DFT results

formula & symmetry & theory & density of states N(E) averaged over approximately E$_{F}$ ± 0.2 eV [states/eV per atom] \\
\hline
trigonal TaMoS$_{3}$Se & P3m1 & vdW-DF & 0.445 \\